As measured, CrI2 (phase not stated) has a density of 5.1 g/cm³ (298 K). When CrI2 [Cmc21] is calculated with r²SCAN+U+rVV10, the G is 10.0 GPa, the Young's modulus (Y) is 25.3 GPa, the negative ratio of transverse to axial strain is 0.26, the volumetric mass density is 5.02 g/cm³, the bulk modulus −V(∂P/∂V) is 15.5 GPa and the universal anisotropy index (5G_V/G_R + K_V/K_R − 6) is 1.7.
We ran r²SCAN shifted to the HSE06 gap on ZnNbF6 [C2/m] and found that its long-wavelength limit of the optical refractive index n_∞ is 1.52, its electronic dielectric constant is 2.32, its 589 nm refractive index is 1.55, its long-wavelength Δn is 0.012, its double refraction for 589 nm light is 0.014 and its optical absorption edge at 1 μm⁻¹ (direct transitions only) is 2.38 eV.
When Zr₅Al [P6̄2m, hexagonal] is calculated with r²SCAN, the plasma frequency is 2.56 eV, the v_F,rms is 2.86 ×10⁵ m/s, the ρ_0 × λ is 22.1 ×10⁻¹⁶ Ω m², the lowest Drude plasma frequency is 2.41 eV, the largest intraband plasma frequency is 2.85 eV and the best-axis ρλ is 19.5 ×10⁻¹⁶ Ω m².
We ran r²SCAN on Sc₆AsO₁₂ [R3̄, rhombohedral] and found that its electric field gradient V_zz at Sc is -4.41 ×10²¹ V/m², its asymmetry parameter of the electric field gradient at Sc is 0.35, its Sc NQCC (absolute value) is 23.5 MHz, its highest nuclear quadrupole resonance frequency of scandium is 4.96 MHz, its electric field gradient V_zz at As is 1.60 ×10²¹ V/m² and its asymmetry parameter of the electric field gradient at As is 0.00.
We ran r²SCAN+U on BiCrO₄ [Fddd, orthorhombic] and found that its 6s-projected local density of states at the Fermi level per eV per bismuth atom is 0.003, its 6p-projected local density of states at the Fermi level per eV per bismuth atom is 0.022, its 3d-projected local density of states at the Fermi level per eV per chromium atom is 0.31 and its 2p-projected local density of states at the Fermi level per eV per oxygen atom is 0.059.
We ran r²SCAN on Ag₂InGaS₄ [I4̄, tetragonal] and found that its pressure derivative of the band gap is 32.7 meV/GPa, its calculated hydrostatic deformation potential of the gap (dE_g/dlnV) is -2.07 eV, its calculated derivative of the smallest direct gap with respect to ln V is -2.07 eV and its bulk modulus −V(∂P/∂V) is 63.4 GPa.
When SrCa₂Au [Cmcm, orthorhombic] is calculated with r²SCAN, the volumetric mass density is 4.27 g/cm³.
We ran r²SCAN on MgTaRhIr [I4̄m2, tetragonal] and found that its bare Drude plasma energy is 4.64 eV, its lowest unscreened intraband plasma energy over electric-field directions is 1.59 eV, its energy of the lowest-lying plasmon is 17.88 eV, its solar absorptance of an opaque sample is 43 %, its VLT (10 nm film) is 20 % and its energy width ΔE of the hyperbolic window is 0.00 eV.
We ran r²SCAN+rVV10 on BaRhBi₃ [I4mm, tetragonal] and found that its volume is 29.6 Å³ per atom.
We ran r²SCAN on Zr₈Co₂Rh [C2/m, monoclinic] and found that its 4d-projected local density of states at the Fermi level per eV per zirconium atom is 0.64, its 3d-projected local density of states at the Fermi level per eV per cobalt atom is 0.31 and its 4d-projected local density of states at the Fermi level per eV per rhodium atom is 0.32.
When YRuGa4 [Pmma] is calculated with r²SCAN, the C44 is 70.0 GPa, the C55 is 56.1 GPa and the C66 is 67.9 GPa.
When TlAgUSe₄ [P1̄, triclinic] is calculated with r²SCAN+rVV10, the enthalpy of formation is -0.77 eV per atom.
We ran r²SCAN+U+rVV10 shifted to the HSE06 gap on Fr₂MnBr₅ [I4mm, tetragonal] and found that its n_o(589 nm) is 1.88 and its refractive index at 589 nm for light polarized along c is 1.55.
When Hf₂Au [I4/mmm, tetragonal] is calculated with r²SCAN, the average partial charge on gold by Bader partitioning is -1.52 e.
When KSbOSe [Cc, monoclinic] is calculated with HSE, the calculated direct band gap is 2.61 eV, the calculated E_g^SOC is 2.34 eV and the calculated minimum direct band gap with spin-orbit coupling is 2.56 eV.
We ran r²SCAN on Ni₅ZnSb [P4/mmm, tetragonal] and found that its Sb NQCC (absolute value) is 129 MHz and its highest nuclear quadrupole resonance frequency of antimony is 38.7 MHz.
We ran r²SCAN+rVV10 on Na₃LiTl₄Br₈ [R3̄m, rhombohedral] and found that its Li NQCC (absolute value) is 0.011 MHz and its highest nuclear quadrupole resonance frequency of lithium is 0.005 MHz.
When FePt₂Au [R3̄m, rhombohedral] is calculated with r²SCAN, the bare Drude plasma energy is 6.20 eV, the lowest unscreened intraband plasma energy over electric-field directions is 3.36 eV, the energy of the lowest-lying plasmon is 23.25 eV, the localised surface plasmon Q factor (−ε_1/ε_2) for 633 nm light is 0.65, the solar absorptance of an opaque sample is 29 % and the VLT (10 nm film) is 25 %.
When PaICl [C2/m, monoclinic] is calculated with r²SCAN+rVV10, the average partial charge on protactinium by Bader partitioning is 1.28 e, the average partial charge on iodine by Bader partitioning is -0.55 e and the average partial charge on chlorine by Bader partitioning is -0.73 e.
We ran r²SCAN on NiPd₃Sb₈ [R3̄, rhombohedral] and found that its density of electronic states at ε_F is 0.30 per eV per atom.
When LaSc6Zr2 [P-6m2] is calculated with r²SCAN, the number of 5d electrons per lanthanum atom in filled states is 2.7, the occupied La 5d band center relative to the Fermi level is -1.10 eV, the number of 4f electrons per lanthanum atom in filled states is 0.1, the occupied La 4f band center relative to the Fermi level is -0.56 eV, the number of 3d electrons per scandium atom in filled states is 1.8 and the occupied Sc 3d band center relative to the Fermi level is -0.89 eV.
When V₃W₃Al₂ [R32, rhombohedral] is calculated with r²SCAN, the enthalpy of formation is -0.17 eV per atom.
We ran r²SCAN on Ca₂Pd₂Pt₄P [I4/mmm, tetragonal] (remark: elastically unstable) and found that its volumetric mass density is 11.7 g/cm³.
When La₂Pd₄As₃P [P4̄m2, tetragonal] is calculated with r²SCAN, the compression modulus is 120 GPa.